Calculated properties

With PBE+D3, we obtain for a 2D form of BiSbS3 (Cm) (thickness of 2 layers) a calculated Eg of 0.79 eV. With PBE, we obtain for TiNbP2 (Imm2) a wavenumber of the lowest-lying optical phonon at the Brillouin zone centre (negative if imaginary) of 173.4 cm⁻¹. Calculations on the (110) facet of TaW3 (Fm-3m) (thickness t = 4.5 Å) with PBE yield a surface energy per unit area of 3.10 J/m². With PBEsol, we obtain for a (010) film of TiSi (about 8 Å thick, with Zr for the outermost Ti) an E_vac − EF of 3.38 eV. Calculations on a neutral Cu-on-Ni antisite (site 1 of 3) in Ni3Cu3Al2 (P-4m2) (32-atom cell) with PBEsol yield an average outward displacement of the defect's nearest neighbors of 0.013 Å and a greatest distance moved by any host atom of 0.042 Å. With PBE+D3, we obtain for Al2PbGeI2 (P3m1) a wavenumber of the lowest-lying optical phonon at the Brillouin zone centre (negative if imaginary) of 38.25 cm⁻¹. Calculations on the (11-20) facet of trigonal LN (thickness t = 10.4 Å) with WC yield an ionisation energy of 6.69 eV. With TPSS, we obtain for a 2D form of Bi2Te2Se an electron affinity χ of 4.62 eV. With PBE, we obtain for a Cl substitutional on O (Cl_O) (site 3 of 3) in Ta2O5 (tantala) (Cmmm) (+1.5% (001) epitaxial strain, dopant fraction 1/20) a unit cell dimension a of 3.929 Å, a cell length b of 13.35 Å, a c of 3.863 Å, a doped-site bond distance d_avg, averaged over the 2 nearest neighbours of 2.473 Å and a ΔV/V (per-atom volumes) of -0.420 %. Calculations on the (010) surface of Ta2AsP (Imm2) (10.2 Å film) with PBEsol yield a surface energy per unit area of 2.85 J/m². With PET-OMat-S (machine-learned potential), we obtain for In2SbAs (P-4m2) a Debye temperature from elastic constants of 205.7 K. Calculations on the (110) facet of TiTaO4 (I41md) (thickness t = 4.7 Å) with PBEsol yield a calculated Eg of 0.00 eV.